Compound; System; Theory; Remark; Arrhenius activation energy of the reaction from the adsorbed state at 250 °C [eV]; log10 of the forward rate constant from the adsorbed state (s⁻¹) at 250 °C; log10 of the backward rate constant (s⁻¹) at 250 °C; log10 of the reactive sticking coefficient at 250 °C
α-cristobalite SiO2(101) with 4.9 single silanols per nm²; reaction O-H* + SiMe3(NMe2) → O-SiMe3* + HNMe2 (SiMe3(NMe2) = (dimethylamino)trimethylsilane), 1.63 nm² cell, gas at 10 Pa; transition-state theory on rev-vdW-DF2//r2SCAN+rVV10; this method missed its lab check on sticking probabilities; 0.71; 4.6; 3.8; -5.0
amorphous Si3N4 surface with 4.3 NH2 nm⁻² and 4.3 NH nm⁻²; "reaction [C11H19O2]* + Ru(tmm)(CO)3 → [C11H19O2]Ru(tmm)(CO)2* + CO (Ru(tmm)(CO)3 = tricarbonyl(trimethylenemethane)ruthenium) at a full inhibitor layer of 2,2,6,6-tetramethyl-3,5-heptanedione (enol) (bound by Hthd + NH2* → C11H19O2* + NH3; 1.7 per nm²), 1.16 nm² cell, gas at 10 Pa"; transition-state theory on ωB97M-V//r2SCAN+rVV10; "not checked against measurements; an unconfirmed saddle; its edge-sharing tetrahedra may be unusually reactive; one patch of a glass that a learned potential made; the slab has a lower form; with estimated vibrations"; 2.39; -9.6; 8.0; -22.5